Simulation summary

| Compound | System | Method | Remark | Result |
|---|---|---|---|---|
| amorphous In-Ga-Zn oxide (In:Ga:Zn = 2:1:2) | Zn atom (bonded to 5 O; 3.73 Å from the defect) at interstitial H (charge -1; as H on metal; nearest metals Zn at 1.6 Å, In at 1.9 Å, Ga at 3.4 Å, Zn at 3.5 Å and Zn at 3.5 Å) | r2SCAN | such values missed their lab check; a learned potential made the glass; usually not the lowest form at this charge | ⁶⁷Zn quadrupolar coupling constant C_Q 13.7 MHz; quadrupolar asymmetry 0.63 |
| InGaZnO₄ in the amorphous phase | Zn atom (bonded to 5 O; 3.53 Å from the defect) at an O vacancy with one H 3.4 Å away (charge -1; as H on metal; the missing O was bonded to 3 In and 1 Ga; the metals nearest to the vacant site are Ga at 1.5 Å, Zn at 1.9 Å, Ga at 2.2 Å, Zn at 3.2 Å and Ga at 3.3 Å) | HSE06 on r²SCAN geometries | such values missed their lab check; a learned potential made the glass; metals trap two of the electrons, and in HSE06 such forms are almost never as stable as charge +1 | ⁶⁷Zn quadrupolar coupling constant C_Q 28.4 MHz |
| amorphous Ga-Zn oxide (Ga:Zn = 1:1) | Zn atom (bonded to 4 O at 1.91 to 2.13 Å), defect-free, quenched sample 6 | HSE06 on r²SCAN geometries | such values missed their lab check; a learned potential made the glass; the sign means little, as η is near 1 | ⁶⁷Zn quadrupolar coupling constant C_Q 27.6 MHz |
| non-crystalline In-Zn oxide of metal composition In:Zn = 1:3 | Zn atom (bonded to 4 O; 3.83 Å from the defect) at an O vacancy holding one H (charge -1; as H on metal; the missing O was bonded to 3 In and 1 Zn; nearest metals Zn at 1.8 Å, In at 1.9 Å, Zn at 2.0 Å, In at 2.8 Å and In at 3.7 Å) | r2SCAN | such values missed their lab check; a learned potential made the glass; it may ionize in a larger cell; metals trap two of the electrons, and in HSE06 such forms are almost never as stable as charge +1; includes a lasting rearrangement of the glass | ⁶⁷Zn quadrupolar coupling constant C_Q -13.0 MHz; quadrupolar asymmetry 0.88 |
| non-crystalline Ga-Zn oxide of metal composition Ga:Zn = 1:5 | Zn atom (bonded to 4 O; 2.57 Å from the defect) at an O vacancy (charge +2; the missing O was bonded to 1 Ga and 3 Zn; nearest metals Ga at 2.0 Å, Zn at 2.1 Å, Zn at 2.6 Å, Zn at 2.7 Å and Ga at 3.2 Å) | HSE06 on r²SCAN geometries | such values missed their lab check; a learned potential made the glass | ⁶⁷Zn quadrupolar coupling constant C_Q 28.1 MHz |
| non-crystalline In-Zn oxide of metal composition In:Zn = 1:5 | Zn atom (bonded to 4 O; to 5 O without the defect; 3.19 Å from the defect) at an O vacancy (charge 0; the missing O was bonded to 1 In and 3 Zn; nearest metals Zn at 1.7 Å, In at 1.8 Å, Zn at 2.1 Å, Zn at 2.2 Å and Zn at 3.2 Å) | HSE06 on r²SCAN geometries | such values missed their lab check; a learned potential made the glass; includes a lasting rearrangement of the glass | ⁶⁷Zn quadrupolar coupling constant C_Q 47.4 MHz |
| non-crystalline In–Ga–Zn oxide with [In]:[Ga]:[Zn] = 1:3:6 | Zn atom (bonded to 4 O; 2.81 Å from the defect) at an O vacancy holding two H (charge 0; as two H on metals; the missing O was bonded to 1 Ga and 3 Zn; nearest metals Ga at 1.6 Å, Zn at 2.1 Å, Zn at 2.2 Å, Zn at 2.7 Å and Zn at 3.4 Å) | LAK on r²SCAN geometries | such values missed their lab check; a learned potential made the glass | ⁶⁷Zn quadrupolar coupling constant C_Q 11.0 MHz |
| amorphous In-Ga-Zn oxide (In:Ga:Zn = 3:2:1) | Zn atom (bonded to 4 O; 3.80 Å from the defect) at an O vacancy (charge 0; the missing O was bonded to 1 In, 1 Ga and 1 Zn; nearest metals Zn at 1.5 Å, Ga at 1.7 Å, In at 2.5 Å, In at 3.1 Å and Ga at 3.4 Å) | r2SCAN | such values missed their lab check; a learned potential made the glass | ⁶⁷Zn quadrupolar coupling constant C_Q 19.0 MHz; quadrupolar asymmetry 0.28 |
| non-crystalline In–Ga–Zn oxide with [In]:[Ga]:[Zn] = 1:4:1 | Zn atom (bonded to 4 O; 3.30 Å from the defect) at an O vacancy (charge 0; the missing O was bonded to 1 In and 2 Ga; nearest metals Ga at 1.3 Å, In at 1.9 Å, Ga at 2.0 Å, Zn at 3.3 Å and Ga at 3.4 Å) | r2SCAN | such values missed their lab check; a learned potential made the glass | ⁶⁷Zn quadrupolar coupling constant C_Q -25.5 MHz; quadrupolar asymmetry 0.47 |
| amorphous Ga-Zn oxide (Ga:Zn = 1:2) | Zn atom (bonded to 4 O; 3.95 Å from the defect) at an O vacancy (charge 0; the missing O was bonded to 3 Ga; nearest metals Ga at 1.4 Å, Ga at 1.7 Å, Ga at 2.4 Å, Zn at 3.4 Å and Zn at 3.7 Å) | LAK on r²SCAN geometries | such values missed their lab check; a learned potential made the glass; includes a lasting rearrangement of the glass | ⁶⁷Zn quadrupolar coupling constant C_Q 31.8 MHz |
| non-crystalline In-Zn oxide of metal composition In:Zn = 1:2 | Zn atom (bonded to 4 O and 1 H; to 5 O without the defect; 1.93 Å from the defect) at an O vacancy holding two H (charge 0; as two H on metals; the missing O was bonded to 2 In and 2 Zn; nearest metals In at 2.1 Å, Zn at 2.2 Å, Zn at 2.4 Å, In at 2.8 Å and Zn at 3.0 Å) | r2SCAN | such values missed their lab check; a learned potential made the glass; includes a lasting rearrangement of the glass | ⁶⁷Zn quadrupolar coupling constant C_Q 9.9 MHz; quadrupolar asymmetry 0.26 |
| non-crystalline Ga-Zn oxide of metal composition Ga:Zn = 2:1 | Zn atom (bonded to 4 O at 1.94 to 2.07 Å), defect-free, quenched sample 4 | r2SCAN | such values missed their lab check; a learned potential made the glass | ⁶⁷Zn quadrupolar coupling constant C_Q 25.2 MHz; quadrupolar asymmetry 0.81 |
| non-crystalline In–Ga–Zn oxide with [In]:[Ga]:[Zn] = 1:1:4 | Zn atom (bonded to 4 O; 3.61 Å from the defect) at an O vacancy with one H 2.1 Å away (charge -1; as H on metal; the missing O was bonded to 1 Ga and 2 Zn; the metals nearest to the vacant site are Ga at 1.5 Å, Zn at 1.6 Å, Zn at 1.9 Å, Ga at 3.3 Å and Zn at 3.4 Å) | LAK on r²SCAN geometries | such values missed their lab check; a learned potential made the glass; it may ionize in a larger cell; metals trap two of the electrons, and in HSE06 such forms are almost never as stable as charge +1 | ⁶⁷Zn quadrupolar coupling constant C_Q 25.0 MHz |
| non-crystalline In-Zn oxide of metal composition In:Zn = 2:1 | Zn atom (bonded to 5 O at 1.95 to 2.36 Å), defect-free, quenched sample 5 | HSE06 on r²SCAN geometries | such values missed their lab check; a learned potential made the glass | ⁶⁷Zn quadrupolar coupling constant C_Q -16.6 MHz |
| non-crystalline In–Ga–Zn oxide with [In]:[Ga]:[Zn] = 2:3:1 | Zn atom (bonded to 5 O; 3.50 Å from the defect) at interstitial H (charge -1; as H on metal; nearest metals Ga at 1.6 Å, Ga at 2.3 Å, Ga at 2.5 Å, Ga at 2.7 Å and Ga at 3.0 Å) | HSE06 on r²SCAN geometries | such values missed their lab check; a learned potential made the glass; usually not the lowest form at this charge | ⁶⁷Zn quadrupolar coupling constant C_Q -24.8 MHz |
| amorphous In-Ga-Zn oxide (In:Ga:Zn = 1:1:2) | Zn atom (bonded to 4 O; 2.92 Å from the defect) at interstitial H (charge -1; as a hydroxyl; nearest metals Zn at 2.4 Å, Zn at 2.5 Å, Zn at 2.5 Å, Ga at 2.5 Å and Zn at 2.9 Å) | LAK on r²SCAN geometries | such values missed their lab check; a learned potential made the glass; it may ionize in a larger cell; metals trap two of the electrons, and in HSE06 such forms are almost never as stable as charge +1 | ⁶⁷Zn quadrupolar coupling constant C_Q -8.5 MHz |
| amorphous In-Ga-Zn oxide (In:Ga:Zn = 5:1:6) | Zn atom (bonded to 4 O; to 5 O without the defect; 3.72 Å from the defect) at an O vacancy holding two H (charge 0; as two H on metals; the missing O was bonded to 4 Zn; nearest metals Zn at 1.9 Å, Zn at 1.9 Å, Zn at 1.9 Å, Zn at 2.2 Å and Ga at 3.5 Å) | LAK on r²SCAN geometries | such values missed their lab check; a learned potential made the glass | ⁶⁷Zn quadrupolar coupling constant C_Q -15.0 MHz |
| non-crystalline In–Ga–Zn oxide with [In]:[Ga]:[Zn] = 1:2:1 | Zn atom (bonded to 4 O; 3.27 Å from the defect) at interstitial H (charge -1; as a hydroxyl; nearest metals Zn at 2.5 Å, Ga at 2.5 Å, Ga at 2.6 Å, Zn at 2.9 Å and Ga at 3.1 Å) | LAK on r²SCAN geometries | such values missed their lab check; a learned potential made the glass; it may ionize in a larger cell; metals trap two of the electrons, and in HSE06 such forms are almost never as stable as charge +1; includes a lasting rearrangement of the glass | ⁶⁷Zn quadrupolar coupling constant C_Q 17.5 MHz |
| non-crystalline In–Ga–Zn oxide with [In]:[Ga]:[Zn] = 2:1:3 | Zn atom (bonded to 4 O; 3.94 Å from the defect) at an O vacancy (charge 0; the missing O was bonded to 2 In and 1 Zn; nearest metals In at 1.7 Å, In at 2.2 Å, Zn at 2.4 Å, In at 3.0 Å and In at 3.1 Å) | r2SCAN | such values missed their lab check; a learned potential made the glass | ⁶⁷Zn quadrupolar coupling constant C_Q -13.6 MHz; quadrupolar asymmetry 0.52 |
| amorphous In-Ga-Zn oxide (In:Ga:Zn = 2:1:1) | Zn atom (bonded to 4 O; 3.56 Å from the defect) at an O vacancy holding one H (charge +1; as H on metal; the missing O was bonded to 1 In and 2 Ga; nearest metals Ga at 1.7 Å, Ga at 2.2 Å, In at 2.3 Å, In at 3.0 Å and Zn at 3.4 Å) | LAK on r²SCAN geometries | such values missed their lab check; a learned potential made the glass | ⁶⁷Zn quadrupolar coupling constant C_Q -29.2 MHz |
| non-crystalline In–Ga–Zn oxide with [In]:[Ga]:[Zn] = 1:3:2 | Zn atom (bonded to 4 O at 1.92 to 2.12 Å), defect-free, quenched sample 6 | r2SCAN | such values missed their lab check; a learned potential made the glass | ⁶⁷Zn quadrupolar coupling constant C_Q 31.3 MHz; quadrupolar asymmetry 0.59 |